Simulation summary

According to vdW-DF-C09, La3CuN3 (P4/mmm) has a formation energy of -1.5 eV/atom.